{"formula": "FePt6Cu", "sg": "#123", "xc": "DFT-PBEsol", "heat of formation [eV atom⁻¹]": -0.16}
{"formula": "AgFeRh4Al2", "sg": "P4/mmm", "xc": "optB88-vdW", "remark": "doubtful: it includes the strain energy of another functional's geometry", "heat of formation [eV atom⁻¹]": -0.46}
{"formula": "Cu2Sn3GeTe6", "sg": "#12", "xc": "PET-OMAD-S (machine-learned potential)", "heat of formation [eV atom⁻¹]": -0.13}
{"formula": "Ga5Al3Sb6As2", "sg": "Cm", "xc": "DFT-r2SCAN", "heat of formation [eV atom⁻¹]": -0.30}